We ran strained cells' stresses (r2SCAN+rVV10) on RbTlIn$_{2}$Se$_{4}$ (P4/nbm) (temperature: 600, bands: hse06, carriers: electrons, doping: 19) and found that its longitudinal modulus used as AMSET input is 51 GPa.

When K$_{2}$CuZnSb$_{2}$ (P$\bar{6}$m2) is calculated with r2SCAN+rVV10, the computed electronic band gap is 0.00 eV.

When KCuFe$_{2}$O$_{4}$ (P$\bar{6}$m2) is calculated with r2SCAN+U, the E$_{f}$ is -1.47 eV/atom.

We ran Boltzmann equation in r2SCAN on Ag$_{2}$MgGeTe$_{4}$ (I$\bar{4}$) (temperature: 300) and found that its BTE-calculated mean phonon thermal conductivity κ$_{ph}$ at room temperature using the r²SCAN functional is 1.07 W/m·K, its lowest directional κ$_{L}$ at room temperature (r2SCAN, phonon BTE) is 1.06 W/m·K, its κ$_{ph}$ anisotropy ratio (max/min, 300 K, r2SCAN-BTE) is 1.01, its mode-averaged phonon linewidth normalized by frequency at room temperature with the r2SCAN meta-GGA is 4.0 % and its off-diagonal fraction κ$_{OD}$/κ$_{L}$ at room temperature (BTE, r2SCAN) is 7.39 %.